Calculated properties

- triclinic NiSc3O6 in #2: r2SCAN+U average volume per atom 11.2 Å³ per atom